formula & system & functional & remark & result \\
\hline
P63/mmc Co(0001) on P63/mmc MoTe2(0001) & - & r2SCAN+rVV10 & - & shortest distance across 2.51 Å; interface dipole 0.92 eV \\
Ta$_2$Si(101) (I4/mcm) on a PdGa(100) (P2$_1$3) substrate & - & r2SCAN+rVV10 & - & work of separation 3.27 J/m²; shortest distance across 2.33 Å; contact potential -0.52 eV \\
TlSbTe$_2$(0001) (R$\bar{3}$m)/Ag$_3$AsS$_4$(010) (Pmn2$_1$) junction & - & r2SCAN+rVV10 with HSE06 band edges & - & valence offset (film less substrate) 1.66 eV \\
tellurium occupying Ge or Si lattice sites at the interface of Si$_{0.75}$Ge$_{0.25}$ on (110)-oriented silicon & sheet concentration of 0.6×10¹⁴ atoms/cm² & r²SCAN & the alloy is an ordered stand-in & segregation energy (from the interior of Si) -0.07 eV; segregation energy (from the interior of Si0.75Ge0.25) 0.03 eV \\
CaAg(010) (Cmcm) on a MgWO$_4$(010) (P2/c) substrate & - & r2SCAN+rVV10 & - & shortest distance across 2.25 Å; interface dipole -0.64 eV \\
P42/mnm CoF2(100) on Pnma BaSi2O5(100) & - & r2SCAN+rVV10 with HSE06 band edges & - & valence offset (film less substrate) -1.68 eV; conduction offset (film less substrate) -3.40 eV \\
PtTi on a SiO$_2$ substrate & - & r2SCAN with HSE06 band edges & a learned potential made the glass; doubtful & hole barrier 5.221 eV \\
PrMg(100) (Pm$\bar{3}$m) on an Au(100) (Fm$\bar{3}$m) substrate & - & r2SCAN+rVV10 & - & work of separation 3.73 J/m²; shortest distance across 2.69 Å; contact potential -2.55 eV \\